Simulation summary

compound, theory, remark, result
P63/mmc GaSe(0001) on P41212 SiO2(101), r2SCAN+rVV10 with HSE06 band edges, -, valence band offset of the film with respect to the substrate 3.48 eV; conduction band offset of the film with respect to the substrate -2.29 eV
MgSe2(110)/cubic La2O3(110) junction, r2SCAN+rVV10 with HSE06 band edges, -, valence band offset of the film with respect to the substrate 1.10 eV; conduction band offset of the film with respect to the substrate -1.15 eV
"MgGeAs2(110)/AlGaAs2(112) [zincblende (110)] junction, lattice match 2", r2SCAN+rVV10 with HSE06 band edges, not checked against measurements, valence band offset of the film with respect to the substrate -0.05 eV; conduction band offset of the film with respect to the substrate -0.29 eV
Sc4C3(100)/triclinic HfZrO4(001) [baddeleyite (001)] junction, r2SCAN+rVV10 with HSE06 band edges, -, valence band offset of the film with respect to the substrate 3.67 eV; conduction band offset of the film with respect to the substrate -0.73 eV
Ag2MoO4(110)/HfS3(001) junction, r2SCAN+rVV10 with HSE06 band edges, -, valence band offset of the film with respect to the substrate 0.40 eV; conduction band offset of the film with respect to the substrate 1.96 eV
P-3m1 CaCd2Sb2(0001) on I4mm Pb2ZrTiO6(110) [perovskite (100)], r2SCAN+rVV10 with HSE06 band edges, -, valence band offset of the film with respect to the substrate 2.56 eV
ZnGeAs2(100)/MgGeP2(001) junction, r2SCAN+rVV10 with HSE06 band edges, not checked against measurements, valence band offset of the film with respect to the substrate 0.76 eV; conduction band offset of the film with respect to the substrate -0.31 eV
Fdd2 Sr3As4(110) on Fm-3m SrO(100), r2SCAN+rVV10 with HSE06 band edges, -, valence band offset of the film with respect to the substrate 2.05 eV; conduction band offset of the film with respect to the substrate -1.60 eV
R-3m KHoS2(10-14) on C2/c Ta2O5(100), r2SCAN+rVV10 with HSE06 band edges, 4f levels left out, valence band offset of the film with respect to the substrate 2.60 eV; conduction band offset of the film with respect to the substrate 1.10 eV
ZnGa2O4(111)/Cu3AsS4(110) junction, r2SCAN+rVV10 with HSE06 band edges, -, valence band offset of the film with respect to the substrate -1.76 eV; conduction band offset of the film with respect to the substrate 1.69 eV
InGaN2(010) [wurtzite (10-10)]/Se(10-10) junction, r2SCAN+rVV10 with HSE06 band edges, -, valence band offset of the film with respect to the substrate -1.09 eV; conduction band offset of the film with respect to the substrate -1.08 eV
"AlInP2(112) [zincblende (110)]/CuInSe2(110) junction, lattice match 2", r2SCAN+rVV10 with dielectric-dependent hybrid r2SCAN band edges, not checked against measurements, valence band offset of the film with respect to the substrate -0.51 eV; conduction band offset of the film with respect to the substrate 1.09 eV
Na2Te(110)/TiO2(101) (I4_1/amd) junction, r2SCAN+rVV10 with HSE06 band edges, -, valence band offset of the film with respect to the substrate 2.72 eV; conduction band offset of the film with respect to the substrate 1.85 eV
Rh2O3(100)/B6O(01-12) junction, r2SCAN+rVV10 with HSE06 band edges, -, valence band offset of the film with respect to the substrate -1.32 eV; conduction band offset of the film with respect to the substrate -1.56 eV
ScAlN2(110) [wurtzite (10-10)]/KErS2(10-14) junction, r2SCAN+rVV10 with HSE06 band edges, 4f levels left out, valence band offset of the film with respect to the substrate 0.03 eV; conduction band offset of the film with respect to the substrate 1.05 eV
CuInS2(110)/AlInP2(100) [zincblende (110)] junction, r2SCAN+rVV10 with HSE06 band edges, not checked against measurements, valence band offset of the film with respect to the substrate 0.00 eV; conduction band offset of the film with respect to the substrate -1.00 eV